Task: estimate the HSE06 hybrid DFT result for Fe$_{\mathrm{Hf}}$ in hafnium orthosilicate (space group I4$_{1}$/amd) (charge +1, spin 7/2, about C1 symmetry).
Answer: combined contribution of all iron atoms to the net spin magnetisation 4.34 electrons, combined contribution of all hafnium atoms to the net spin magnetisation -0.01 electrons, combined contribution of all oxygen atoms to the net spin magnetisation 2.66 electrons and combined contribution of all silicon atoms to the net spin magnetisation 0.01 electrons